| compound | space group | case | method | remark | result |
|---|---|---|---|---|---|
| cubic NiAl | Pm-3m, cubic | step (edge ∥ [010]) on the (100) surface (Al termination), unreconstructed, one layer high, from the vicinal (501) surface with terraces 14.3 Å wide, second lowest-energy edge termination in PBEsol at midway chemical potentials, whose least coordinated atom is Al with 6 neighbours, with 0.5 more Al atoms per period than the crystal and its terraces would have, mean over the Al atoms with 9 neighbours within 2.98 Å | PBEsol | - | outward relaxation perpendicular to the vicinal surface relative to the bulk-terminated position 0.01 Å; average relative bond-length change Δd/d_bulk 0.5 % |
| amorphous Al2O3 on an amorphous SiO2 substrate | - | Si atom (bonded to 3 O at 1.57 to 1.63 Å and 1 F at 1.63 Å; bonded to the added F; 0.1 Å into the amorphous Al2O3 from the interface) at an O vacancy with added F (charge +1; 0.3 Å into the amorphous Al2O3 from the interface) in a stack | HSE06 ΔSCF | atoms' shifts narrowly missed their lab check; one small model of the interface; includes a wider rearrangement of the stack; the frozen core made Si's shifts 12% too large in test molecules; includes this model's interface dipole | Si 2p BE shift (reference: mean peak position inside the amorphous SiO2, defect absent) 1.26 eV |
| adsorbate layer of CHC on NbSi2(10-12) with Si termination | - | A = 1.53 nm² | rev-vdW-DF2 | - | Φ at 0.7 adsorbates per nm² 4.89 eV; adsorbate Bader charge, averaged over the adlayer, at 0.7 adsorbates/nm² -2.32 e; Φ at 2.6 adsorbates per nm² 4.57 eV; adsorbate Bader charge, averaged over the adlayer, at 2.6 adsorbates/nm² -2.17 e; Φ at 3.3 adsorbates per nm² 4.57 eV; adsorbate Bader charge, averaged over the adlayer, at 3.3 adsorbates/nm² -2.15 e |
| hexagonal Ru | P6_3/mmc, hexagonal | [0001] tensile deformation with full transverse and shear relaxation | r2SCAN | past the first instability in r2SCAN | true stress at 7.5% tensile strain 35.9 GPa; true stress at 10% tensile strain 43.9 GPa; true stress at 12.5% tensile strain 49.7 GPa; true stress at 15% tensile strain 52.7 GPa; true stress at 17.5% tensile strain 53.2 GPa; true stress at 20% tensile strain 52.5 GPa |
| amorphous SiO2 with 4.1 OH per nm² | - | reaction [CH3O3S]* + Mo(CO)6 → [CH3O3S]Mo(CO)5* + CO at a full inhibitor layer of methanesulfonic acid (bound by MeSO3H + OH* → CH3SO3* + H2O; 3.4 per nm²), 1.45 nm² cell, gas at 10 Pa | transition-state theory on r2SCAN+rVV10 | not checked against measurements; one patch of a glass that a learned potential made; the slab has a lower form; with estimated vibrations | Arrhenius activation energy for reaction from the adsorbed state (250 °C) 1.51 eV; log10(ν / s⁻¹) of the reaction out of the adsorbed state at 250 °C 12.9; log10[k(250 °C)/s⁻¹] for the adsorbed precursor state reacting -1.7; log kb (base 10, backward reaction, s⁻¹) at 250 °C 7.9; Ea for desorption of the gaseous product (Arrhenius, 250 °C) 0.09 eV; log₁₀ of the Arrhenius prefactor for desorption of the gaseous reaction product, in s⁻¹, at 250 °C 13.5 |
| a-Si3N4 with 4.3 NH2/nm² and 4.3 NH/nm² | - | reaction [C2H3O2]* + HfCp2Me2 → Me* + [C2H3O2]Hf(C5H5)2Me (HfCp2Me2 = bis(cyclopentadienyl)dimethylhafnium) at a full inhibitor layer of acetic acid (bound by AcOH + NH2* → C2H3O2* + NH3; 4.3 per nm²), less one molecule per cell,, 1.16 nm² supercell, gas pressure 10 Pa | transition-state theory on optB88-vdW//r2SCAN+rVV10 | not checked against measurements; its edge-sharing tetrahedra may be unusually reactive; one patch of a glass that a learned potential made; the slab has a lower form; with estimated vibrations | log10[k(250 °C)/s⁻¹] for the adsorbed precursor state reacting -10.0 |
| the aqueous cleavage of the Si-Cl bond of SiCl3-Cl by water (helped by HF) | - | 3 further explicit waters, etchant at 1 mol/L, associative path | r2SCAN-D4/SMD//B3LYP-D4 | this method missed its lab check | Gibbs free energy of association of the separated reactants into the reactant complex at 25 °C 35.3 kJ/mol; G(TS1) − G(separated reactants) for Si–F bond formation with H transfer at 25 °C 51.1 kJ/mol; ΔG of the first intermediate (adduct) vs. separated reactants at 25 °C -3.5 kJ/mol; ΔG_TS2 relative to the free reactants (Si-O bond forming, T = 25 °C) 17.2 kJ/mol; ΔG of the second intermediate vs. separated reactants (adduct, 25 °C) -4.4 kJ/mol; free-energy change from the separated reactants to the third transition state at 25 °C (breaking of the Si-F bond and transfer of 2 H) 51.5 kJ/mol |
| Ti + Sn system (two neutral atoms in free space) | - | lowest-lying state found, classical elastic scattering, repulsive part of the interaction, Sn initially at rest, vs. Ti lab kinetic energy | scalar-relativistic r2SCAN | not checked against measurements | Sn(E = 140 eV) 263 eV Å²; Sn(E = 421 eV) 475 eV Å²; Sn(E = 1403 eV) 822 eV Å²; Sn(E = 4210 eV) 1270 eV Å² |
| clean (001) surface of C54-TiSi2 | - | MoCl5 adsorbed on a full inhibitor layer of butanethiol (bound by BuSH → C4H9S* + H*; 5.1 per nm²), supercell area of 1.57 nm² | transition-state theory on optB88-vdW//r2SCAN+rVV10 | not checked against measurements; each molecule is taken to wait as the bound ion; the adsorbed precursor is ionized, so this holds only at about one per cell; the slab has a lower form; with estimated vibrations | Arrhenius activation energy for molecular desorption (400 °C) 1.41 eV; common logarithm of k_des in s⁻¹ for the molecularly adsorbed species leaving intact at 250 °C 3.3; common logarithm of k_des in s⁻¹ for the molecularly adsorbed species leaving intact at 400 °C 6.3; common logarithm of k_des in s⁻¹ for the molecularly adsorbed species leaving intact at 550 °C 8.2 |
| silicon (100) surface in the 2×1 reconstruction with one chlorine atom bonded to each dimer atom | - | N atom (bonded to 2 C, and to Si of the surface) of intact adsorbed imidazole, adsorbate coverage of 0.85 per nm² | HSE06 ΔSCF on r2SCAN+rVV10 geometries | a bond of the surface opens | N 1s XPS binding energy referred to the vacuum level of the surface before adsorption and calibrated to a single measured peak 406.39 eV |
| Br + Te system (two neutral atoms in free space) | - | pair energy minus the sum of the isolated-atom energies, lowest state found | scalar-relativistic Hartree-Fock | not checked against measurements | interatomic potential energy U(r) at r = 0.7 Å 918.0 eV; interatomic potential energy U(r) at r = 0.8 Å 560.5 eV; interatomic potential energy U(r) at r = 0.9 Å 347.8 eV; interatomic potential energy U(r) at r = 1 Å 223.9 eV; interatomic potential energy U(r) at r = 1.1 Å 149.0 eV; interatomic potential energy U(r) at r = 1.2 Å 101.2 eV |
| nonpolar orthorhombic Pbcn polymorph of HfO2 in which Al occupies 12.5% and Ti occupies 6.25% of the metal sites while vacancies on 3.12% of the O sites maintain electroneutrality | - | unstressed, disorder represented by a single Hf26Al4Ti2O62 quasirandom cell | PBEsol | not checked against measurements | minimum pseudocubic lattice parameter 4.859 Å; intermediate pseudocubic lattice constant 5.130 Å; longest cell edge in the pseudocubic setting 5.599 Å |